{"compound": "Σ3 (111)[1-10] symmetric tilt CSL boundary in CsCl-type NiAl with Al substituted by Ti", "system": "on the most open Al site of the GB, 1 solute/0.57 nm²", "method": "r2SCAN", "remark": "not checked against measurements", "segregation energy from substitutional solution in the NiAl bulk (negative when the solute is bound) [eV]": -0.31}